Simulation summary

Compound  Symmetry  Functional  Result
orthorhombic IrBaCs2(031) surface  Cmcm  r²SCAN+rVV10  surface energy 0.19 J/m2
monoclinic TiLiOF3  Pc  r²SCANh  calculated band gap 4.42 eV